Calculated properties

| crystal | symmetry | functional | remark | result |
|---|---|---|---|---|
| Li4Sr3Sn2N6 | C2/m | LAK | doubtful | hole mass (harmonic mean over directions) 0.800 m_e |
| LuInTe2 | R3m, #160 | r²SCAN | doubtful: the gap is so narrow that the bands may be inverted | hole mass (harmonic mean over directions) 0.187 m_e |
| PbSi7C8 | F-43m | PBEsol | - | hole mass (harmonic mean over directions) 0.728 m_e; shear modulus (Hill average) 153.5 GPa; Young's modulus (Hill average) 367.1 GPa; elastic constant C11 344.7 GPa; elastic constant C12 128.9 GPa |
| CuIn4AlTe8 | P-42m, #111 | mBEEF | - | hole mass (harmonic mean over directions) 0.324 m_e |
| Ba2WMoO8 | I-4 | r²SCAN | doubtful | hole mass (harmonic mean over directions) 3.216 m_e |
| NaLaScNbO6 | R3, #146 | PBEsol | - | hole mass (harmonic mean over directions) 2.049 m_e; shear modulus (Hill average) 45.73 GPa; Young's modulus (Hill average) 118.6 GPa; elastic constant C11 204.2 GPa; elastic constant C12 99.70 GPa; elastic constant C13 49.29 GPa |
| AlGa3Se4F4 | P3m1 | HSE06+D3(BJ) | doubtful | hole mass (harmonic mean over directions) 0.440 m_e |
| Na2Ca2SbBi | P4mm, #99 | PBEsol | doubtful | hole mass (harmonic mean over directions) 1.110 m_e |
| ordered Ba0.5Sr0.5SbO2Cl | Amm2, #38 | LDA | - | hole mass (harmonic mean over directions) 2.702 m_e |
| Fr2K2OI2 | I4/mmm, #139 | r²SCAN+D3(BJ)-ATM | - | hole mass (harmonic mean over directions) 2.242 m_e |
| ordered CdBeSe0.5Te1.5 | P3m1, #156 | PBEsol | - | hole mass (harmonic mean over directions) 0.254 m_e |
| Ca2In4S7O | R3m, #160 | r²SCAN | doubtful | hole mass (harmonic mean over directions) 0.904 m_e |